At the HSE level, a Zn substitutional on Mg (ZnMg) in MgGd₃O in R3̄m (1 of 6 replaced) shows a largest local spin magnetic moment μ_spin of 7.114 Bohr magnetons.

At the BEEF-vdW level, CaMg₅AlGa in C2/c shows an average DOS within approximately ±0.4 eV of the Fermi level of 0.383 states/eV per atom.

At the TM level, ZrMoCN in P3 shows an average DOS within approximately ±0.4 eV of the Fermi level of 0.464 states/eV per atom.

At the r²SCAN+SOC level, a neutral Ti-on-Mo antisite (TiMo) (site 2 of 2) in Ti₂SiMoC₄ in P3m1 (48-atom host supercell) shows an average DOS within approximately ±0.4 eV of the Fermi level of 0.361 states/eV per atom.

At the HSE level, the Zr₅In₃(110) surface in Fmmm (5.1 Å thick film) shows an average DOS within approximately ±0.2 eV of the Fermi level of 0.772 states/eV per atom.

At the GGA-PBEsol level, Zn₃Ta₂NbF₁₈ in Immm shows a mean atomic volume of 15.9 Å³/atom.

According to HSE, a Rh substitutional on Cu (RhCu) in CuInTe₂ in I4̄2d (1 of 8 replaced) (remark: doubtful: it includes the strain energy of another functional's geometry) has a ΔE_sub of 1.42 eV.

According to HISS, an As substitutional on Se (AsSe) in a sheet of BiSeBr (1 of 12 replaced) (remark: doubtful) has an electron affinity (EA) of 5.84 eV.

According to HSE, a neutral In-on-Ga antisite (InGa) (site 1 of 3) in InGa₅P₆ in P2 (24-atom host supercell) has a calculated widest DOS gap near the Fermi level E_F of 2.221 eV and a calculated energy gap between occupied and unoccupied states of 2.221 eV.

According to PET-OMat-S (machine-learned potential), a Ti substitutional on Hf (TiHf) (next to 2 S and 4 Se) in a sheet of Hf₂Zr₃S₇Se₃ (1 of 4 replaced) has a ΔE_sub of 0.88 eV.

At the HISS level, Hf₃MoRu₂ in P4/mmm shows an average DOS within approximately ±0.2 eV of the Fermi level of 0.540 states/eV per atom.

At the GGA-PBEsol level, the BaCo₂Ga₅(100) surface in Immm (10.1 Å thick film) shows a calculated energy gap of 0.00 eV.

At the r²SCAN+D3(BJ)-ATM level, the ordered K₀.₂Na₀.₈I(100) surface in Immm (9.2 Å thick film) shows a specific surface energy of 0.29 J m-2.

According to GGA-PBEsol, Zr substituting for U in UWB4 in Cmmm (1 in 4) has a ΔE_sub of -0.66 eV.

According to PET-MAD-S 1.6 (machine-learned potential), Mg₄Pd₅Au in P4/mmm (remark: without LO-TO splitting) has a top zone-centre optical mode of 306 cm^-1.

According to GGA-PBEsol, the Au₃Ag₇(001) surface in C2/m (14.3 Å thick film) has an average distance from each atom to its closest neighbor of 2.814 angstrom, a slab thickness d between the centres of the outermost atoms of 12.80 angstrom and a shortest interatomic distance d_min of 2.773 angstrom.